crystal	symmetry	case	method	remark	result
Mo₂Ru₄AgAl	#166	-3.6% strain applied along the [0001] axis	TM	-	density of states within about 0.2 eV of the Fermi energy 0.311 states/eV per atom; total energy per atom referenced to zero strain 21.51 meV per atom; uniaxial stress (+ tensile, − compressive) -13.79 GPa
CuSnBi	F-43m	at 3 GPa	DFT-PBEsol	-	mean atomic volume 22.8 Å³/atom
Mo₅Nb₃	#123	lattice fixed to that of Ta₅Nb₃	PBEsol+DMFT	-	maximum long-time d-shell magnetic moment in the paramagnetic phase 0.094 μ_B; instantaneous d-shell moment (maximum over sites) 1.776 μ_B; ratio of the quasiparticle effective mass to the band mass 1.105
Ba₄PbTeSe₄	#87	-	PET-OMAD-S (machine-learned potential)	-	mean atomic volume 35.2 Å³/atom
ordered Mg₀.₇₅Hg₀.₂₅Te	#215	-1.5% strain applied along the [001] axis	DFT (r2SCAN)	-	lowest zone-center optical phonon frequency (negative if imaginary) 32.84 cm-1
ordered K₀.₅Rb₀.₅AlTe₂	#10	-	r2SCAN+D3(BJ)	-	enthalpy of formation -0.91 eV per atom
BaGa₂As₂O₇	#155	-	DFT-PBEsol	doubtful	hole effective mass (harmonic mean over directions) 1.781 m0
ordered NaGaSe₀.₅Te₁.₅	#5	-	SevenNet-l3i5 (machine-learned potential)	-	mean atomic volume 33.0 Å³/atom